Computed values

Within r²SCAN+rVV10, the lithium interstitial (Li_i) in Cd2 Se1 Te1 (space group P-4m2, No. 115) is found to have a binding energy of an extra lithium atom to the host lattice of 0.41 eV, a voltage for inserting one lithium atom of 0.41 V, an effective volume of one added lithium atom of 18.4 Å³ and a difference in total cell magnetic moment (with minus without one interstitial Li atom) of 0.00 μB. Within DFT-r2SCAN, the lithium interstitial (Li_i) in Ni3 Si4 (space group R-3m, No. 166) (remark: with one Ni atom pushed out of its site, with the framework broken) is found to have a binding energy of an extra lithium atom to the host lattice of 0.30 eV. Within DFT-r2SCAN, the lithium interstitial (Li_i) in Fe2 Ge3 Mn3 (space group P63/mcm, No. 193) is found to have a binding energy of an extra lithium atom to the host lattice of -1.18 eV, a voltage for inserting one lithium atom of -1.18 V, an effective volume of one added lithium atom of 12.3 Å³ and a difference in total cell magnetic moment (with minus without one interstitial Li atom) of -0.01 μB. Within DFT-r2SCAN, the lithium interstitial (Li_i) in Hg1 O4 Zn3 (space group Pmn21, No. 31) (remark: may include the filling of a band) is found to have a binding energy of an extra lithium atom to the host lattice of 1.58 eV and a voltage for inserting one lithium atom of 1.58 V. The lithium interstitial (Li_i) in Hg4 Mg1 Te5 (space group I-4m2, No. 119) was studied in r²SCAN+rVV10 (remark: may include the filling of a band), where its binding energy of an extra lithium atom to the host lattice equals 0.73 eV and its voltage for inserting one lithium atom equals 0.73 V. The lithium interstitial (Li_i) in LTO La2NiO4 was studied in r²SCAN+U (remark: with the framework broken), where its binding energy of an extra lithium atom to the host lattice equals -1.62 eV. The lithium interstitial (Li_i) in yttrium hexacyanocobaltate (YCo(CN)6) (space group P63/mmc, No. 194) was studied in DFT-r2SCAN, where its binding energy of an extra lithium atom to the host lattice equals 0.20 eV, its voltage for inserting one lithium atom equals 0.20 V, its effective volume of one added lithium atom equals -1.0 Å³ and its difference in total cell magnetic moment (with minus without one interstitial Li atom) equals 1 μB. Within DFT-r2SCAN, the lithium interstitial (Li_i) in orthorhombic ruthenium sesquisilicide (remark: may include the filling of a band) is found to have a binding energy of an extra lithium atom to the host lattice of -0.73 eV and a voltage for inserting one lithium atom of -0.73 V. Interstitial Li in columbite-type MgV2O6 (space group Pbcn) was studied in SCAN, where its binding energy of an extra lithium atom to the host lattice equals 2.00 eV, its voltage for inserting one lithium atom equals 2.00 V, its effective volume of one added lithium atom equals 5.4 Å³ and its difference in total cell magnetic moment (with minus without one interstitial Li atom) equals 1 μB. The lithium interstitial (Li_i) in Cd1 Mg1 Te2 (space group P-4m2, No. 115) was studied in r²SCAN+rVV10 (remark: may include the filling of a band), where its binding energy of an extra lithium atom to the host lattice equals -0.31 eV and its voltage for inserting one lithium atom equals -0.31 V. Within r²SCAN+rVV10, the lithium interstitial (Li_i) in Cd1 Hg1 Te2 (space group R3m, No. 160) is found to have a binding energy of an extra lithium atom to the host lattice of 0.64 eV, a voltage for inserting one lithium atom of 0.64 V, an effective volume of one added lithium atom of 19.3 Å³ and a difference in total cell magnetic moment (with minus without one interstitial Li atom) of 0.00 μB. The lithium interstitial (Li_i) in Cd1 Mg1 O2 (space group R-3m, No. 166) was studied in DFT-r2SCAN (remark: may include the filling of a band), where its binding energy of an extra lithium atom to the host lattice equals -1.22 eV and its voltage for inserting one lithium atom equals -1.22 V. The lithium interstitial (Li_i) in Mn1 Ni7 (space group Fm-3m, No. 225) was studied in DFT-r2SCAN, where its binding energy of an extra lithium atom to the host lattice equals -3.18 eV, its voltage for inserting one lithium atom equals -3.18 V, its effective volume of one added lithium atom equals 12.0 Å³ and its difference in total cell magnetic moment (with minus without one interstitial Li atom) equals 0.47 μB. The lithium interstitial (Li_i) in Al6 Pt4 Sm1 (space group P-6m2, No. 187) was studied in DFT-r2SCAN (remark: 4f moments left out), where its binding energy of an extra lithium atom to the host lattice equals -1.44 eV, its voltage for inserting one lithium atom equals -1.44 V, its effective volume of one added lithium atom equals 8.4 Å³ and its difference in total cell magnetic moment (with minus without one interstitial Li atom) equals 0.00 μB. The lithium interstitial (Li_i) in B2 Ni6 Si1 (space group Immm, No. 71) was studied in DFT-r2SCAN, where its binding energy of an extra lithium atom to the host lattice equals -2.04 eV, its voltage for inserting one lithium atom equals -2.04 V, its effective volume of one added lithium atom equals 10.0 Å³ and its difference in total cell magnetic moment (with minus without one interstitial Li atom) equals 0.00 μB. The lithium interstitial (Li_i) in Mg3 Mo1 O6 (space group R3, No. 146) was studied in DFT-r2SCAN, where its binding energy of an extra lithium atom to the host lattice equals 1.04 eV, its voltage for inserting one lithium atom equals 1.04 V, its effective volume of one added lithium atom equals 4.6 Å³ and its difference in total cell magnetic moment (with minus without one interstitial Li atom) equals 1 μB. Within r²SCAN+rVV10, interstitial Li in Na2CdGe2Se6 (space group Cc) (remark: may include the filling of a band) is found to have a binding energy of an extra lithium atom to the host lattice of 0.77 eV and a voltage for inserting one lithium atom of 0.77 V. The lithium interstitial (Li_i) in O9 Sr3 W2 (space group C2/c, No. 15) was studied in DFT-r2SCAN (remark: may include the filling of a band), where its binding energy of an extra lithium atom to the host lattice equals 0.06 eV and its voltage for inserting one lithium atom equals 0.06 V. Interstitial Li in SiO2 (space group I-42d) was studied in DFT-r2SCAN (remark: may include the filling of a band), where its binding energy of an extra lithium atom to the host lattice equals -1.64 eV and its voltage for inserting one lithium atom equals -1.64 V. The lithium interstitial (Li_i) in Ba3 O7 Zr2 (space group I4/mmm, No. 139) was studied in DFT-r2SCAN (remark: may include the filling of a band), where its binding energy of an extra lithium atom to the host lattice equals -1.58 eV and its voltage for inserting one lithium atom equals -1.58 V. Within DFT-r2SCAN, interstitial Li in GaAl3O6 (space group R-3) (remark: may include the filling of a band) is found to have a binding energy of an extra lithium atom to the host lattice of -2.77 eV and a voltage for inserting one lithium atom of -2.77 V. The lithium interstitial (Li_i) in N4 Sc1 Zr3 (space group Pm-3m, No. 221) was studied in DFT-r2SCAN, where its binding energy of an extra lithium atom to the host lattice equals -4.16 eV, its voltage for inserting one lithium atom equals -4.16 V, its effective volume of one added lithium atom equals 7.7 Å³ and its difference in total cell magnetic moment (with minus without one interstitial Li atom) equals 0.00 μB. Within r²SCAN+rVV10, interstitial Li in MgHg2Se2S (space group Cmc21) (remark: may include the filling of a band) is found to have a binding energy of an extra lithium atom to the host lattice of 0.81 eV and a voltage for inserting one lithium atom of 0.81 V. Within DFT-r2SCAN, the lithium interstitial (Li_i) in C1 O3 Zr8 (space group C2/m, No. 12) is found to have a binding energy of an extra lithium atom to the host lattice of -2.21 eV, a voltage for inserting one lithium atom of -2.21 V, an effective volume of one added lithium atom of 10.2 Å³ and a difference in total cell magnetic moment (with minus without one interstitial Li atom) of 0.00 μB. Interstitial Li in Sc5S7 (space group C2/m) was studied in DFT-r2SCAN, where its binding energy of an extra lithium atom to the host lattice equals 0.43 eV, its voltage for inserting one lithium atom equals 0.43 V, its effective volume of one added lithium atom equals 6.5 Å³ and its difference in total cell magnetic moment (with minus without one interstitial Li atom) equals 0.00 μB. Within DFT-r2SCAN, the lithium interstitial (Li_i) in Al3 C5 Zr3 (space group P63/mmc, No. 194) is found to have a binding energy of an extra lithium atom to the host lattice of -1.33 eV, a voltage for inserting one lithium atom of -1.33 V, an effective volume of one added lithium atom of 5.0 Å³ and a difference in total cell magnetic moment (with minus without one interstitial Li atom) of 0.00 μB. The lithium interstitial (Li_i) in N5 Ta4 (space group I4/m, No. 87) was studied in DFT-r2SCAN, where its binding energy of an extra lithium atom to the host lattice equals 1.08 eV, its voltage for inserting one lithium atom equals 1.08 V, its effective volume of one added lithium atom equals 1.4 Å³ and its difference in total cell magnetic moment (with minus without one interstitial Li atom) equals 0.00 μB. The lithium interstitial (Li_i) in B31 nickel monosilicide was studied in DFT-r2SCAN, where its binding energy of an extra lithium atom to the host lattice equals -1.55 eV, its voltage for inserting one lithium atom equals -1.55 V, its effective volume of one added lithium atom equals 9.8 Å³ and its difference in total cell magnetic moment (with minus without one interstitial Li atom) equals 0.00 μB. Within DFT-r2SCAN, the lithium interstitial (Li_i) in orthorhombic magnesium silicon nitride (remark: may include the filling of a band) is found to have a binding energy of an extra lithium atom to the host lattice of -4.11 eV and a voltage for inserting one lithium atom of -4.11 V. The lithium interstitial (Li_i) in Ge5 Si11 (space group P1, No. 1) was studied in DFT-r2SCAN (remark: may include the filling of a band), where its binding energy of an extra lithium atom to the host lattice equals -0.39 eV and its voltage for inserting one lithium atom equals -0.39 V. The lithium interstitial (Li_i) in B2 Nb2 Ru1 (space group P4/mnc, No. 128) was studied in DFT-r2SCAN, where its binding energy of an extra lithium atom to the host lattice equals -4.88 eV, its voltage for inserting one lithium atom equals -4.88 V, its effective volume of one added lithium atom equals 9.8 Å³ and its difference in total cell magnetic moment (with minus without one interstitial Li atom) equals 0.00 μB.